## LuNbSe<sub>4</sub> in C2/c, No. 15
SevenNet-l3i5 (machine-learned potential) results
heat of formation: -1.0 eV per atom